Calculated properties

## AlRh6Fe (C2/m, #12)
r2SCAN results
elastic constant C11: 401 GPa
elastic constant C12: 188 GPa
elastic constant C13: 139 GPa
elastic constant C22: 332 GPa
elastic constant C23: 204 GPa
elastic constant C33: 382 GPa